DFT (r2SCAN) run on Cu₂HgGeTe₂SSe (#8) finished: volume = 25.0 Å³/atom
HISS run on Rh2Ga2Ge (P-3m1) finished: volume = 15.1 Å³/atom
GAM run on La₂Ge₂Te (#166) finished: volume = 29.5 Å³/atom
MACE-MPA-0 (machine-learned potential) run on Y₂HfN₃ (#139) finished: volume = 13.6 Å³/atom